Computed values

When a sheet of Zr2Pt2SeS7 is calculated with DFT (PBEsol) (remark: doubtful: it includes the strain energy of another functional's geometry), the energy of mixing from Pt4SeS7 and Zr4SeS7 as such sheets is 61.58 meV/atom.